1. AgAuO2 (Pmmm): DFT-HSE06 calculated band gap 0.53 eV
2. IrP₂O₇ (#2): DFT-HSE06 calculated band gap 1.79 eV